{"compound": "VW5Sn", "space_group": "I4/mmm", "method": "r2SCAN meta-GGA", "formation energy from the elements [eV atom⁻¹]": 0.0}
{"compound": "Ag8Hg3HfSn3TcTe8Se8", "space_group": "C2", "method": "r²SCAN+rVV10", "rigidity modulus [GPa]": 10, "elastic modulus [GPa]": 27}
{"compound": "InN", "space_group": "Pnnm", "method": "r2SCAN meta-GGA", "K_0 [GPa]": 136, "experimental value": "InN (wurtzite, P63mc): bulk modulus = 140 GPa (300 K, adiabatic, derived from measured elastic constants)"}
{"compound": "Sr3GeSe3S", "space_group": "R3m", "method": "r²SCAN+rVV10", "magnetic moment per atom [μ_B/atom]": 0.0}
{"compound": "spinel CdSc2Se4", "method": "DD-RSH-CAM with spin-orbit coupling", "calculated DD-RSH-CAM E_g(min. direct) − E_g(fundamental) [eV]": 0.00}
{"compound": "Sc7InGa2S12", "space_group": "P-1", "method": "r²SCAN+rVV10", "formation energy from the elements [eV atom⁻¹]": -1.8}
{"compound": "CsLiBa2Th4N3F13", "space_group": "Cmmm", "method": "r²SCAN+rVV10", "mass per unit volume [g/cm3]": 7.26, "energy above the convex hull of competing phases [meV atom⁻¹]": 6, "atomisation energy per atom [eV atom⁻¹]": 6.15}
{"compound": "BaMgPF", "space_group": "P4/nmm", "system": "(102) surface", "method": "r2SCAN meta-GGA", "γ_surf [J m⁻²]": 0.6}
{"compound": "Pr12N7F2", "space_group": "C2/m", "system": "(001) slab", "method": "BEEF-vdW, on RPBE's structures", "energy of adsorption E_ad of nitrogen at the BEEF-vdW level [eV]": -1.39}
{"compound": "Mn2VAl", "space_group": "Fm-3m", "method": "r2SCAN meta-GGA", "calculated band gap E_g [eV]": 0.0}
{"compound": "AuSc17Ga6O36", "space_group": "P1", "method": "HSE06 hybrid DFT", "formation energy from the elements [eV atom⁻¹]": -3.1}
{"compound": "NdOBr", "space_group": "P4/nmm", "system": "(001) slab", "method": "r²SCAN+rVV10", "ΔE_ads(H2O) with the XC functional of this run [eV]": -0.60}